Simulation summary

compound & case & functional & remark & adsorption energy before reaction (negative if bound) [eV] & reaction energy (from the separated reactants to the separated products) [eV] & reaction energy (from the separated reactants to the adsorbed products, before desorption) [eV] & desorption energy of the gaseous product [eV] \\
\hline
α-cristobalite SiO₂(101) with a single-silanol density of 4.9 nm⁻² & reaction O-SnMe3* + H2O → O-SnMe2(OH)* + CH4 (co-reactant's ligand exchange; following O-H* + SnMe4 → O-SnMe3* + CH4; the grafted Sn is bonded to one O of the surface), A_cell = 1.63 nm² & r²SCAN+rVV10 & not checked against measurements & -0.79 & -0.93 & -1.04 & 0.11 \\